Calculated properties

DD-PBE0 on HSE06 geometries run on cubic In2O3, complex of Si substituting for In and the O self-interstitial, charge +2, spin 1/2, on the In site with 6 O at a mean 2.19 Å, about C1 symmetry, nucleus: In with 6 O at 2.11 to 2.21 Å, 4.47 Å from the atom with the most spin finished: CQ(¹¹⁵In) = 134 MHz, integrated spin magnetization in the atom's Voronoi volume = 0.001 electrons
DD-PBE0 on HSE06 geometries run on ZnGaInO4 [P2/m, monoclinic], complex of Si substituting for Ga and a Zn-on-Ga antisite defect, Ga and Zn ordered in rows, charge +1, spin 1/2, about C1 symmetry, nucleus: In with 6 O at 2.16 to 2.23 Å, 4.63 Å from the atom with the most spin finished: CQ(¹¹⁵In) = 185 MHz, integrated spin magnetization in the atom's Voronoi volume = 0.000 electrons